Formula  Space group  System  Method  Computed smallest direct gap [eV]
trigonal AsAuHLa  P3m1, trigonal  (11-20) face, thickness t = 13.0 Å  sX-LDA  0.820